DFT results

At the DFT-r2SCAN level, MgPo(BO3)2 (R-3) shows an electron density-of-states effective mass of 4.3 m_e, an electron effective density of states (Nc) at 300 K of 2.2e+20 cm^-3, an energy of the next conduction band above the lowest one of 0.20 eV, a hole mass of 2.5 m_e, an effective hole mass for density of states calculations of 12 m_e and a 300 K effective density of valence-band states NV of 9.8e+20 cm^-3.
According to DFT-r2SCAN, tetragonal La2Pt4Zn3Sn (P-4m2) has a volume of 20.1 A^3/atom.